Simulation summary

beta-Ga₂O₃ in C2/m, F-vacancy pair (F(O)–V(O)), O site (3 × Ga, 1.84–1.94 Å), q = +1
functional: r²SCAN
remark: such values missed their lab check, which had only other elements
Ga 2p binding energy shift relative to defect-free bulk in the initial-state approximation (single atom 1.0 Å from the defect centre): 0.89 eV
Ga 2p binding energy shift relative to defect-free bulk in the initial-state approximation (single atom 2.2 Å from the defect centre): 0.52 eV
Ga 2p binding energy shift relative to defect-free bulk in the initial-state approximation (single atom 2.5 Å from the defect centre): 0.61 eV
Ga 2p binding energy shift relative to defect-free bulk in the initial-state approximation (single atom 3.2 Å from the defect centre): 0.78 eV
Ga 2p binding energy shift relative to defect-free bulk in the initial-state approximation (single atom 3.3 Å from the defect centre): 0.62 eV